Simulation summary

cesium indium antimonide (Cs₃In₂Sb₂) (Immm), (001)-oriented surface / r2SCAN+rVV10 / work function φ: 1.59 eV
titanium nitride (Ti₄N₅) (I4/m) / PBEsol with the coupling to phonons / Sommerfeld coefficient: 7.00 mJ/(mol K²)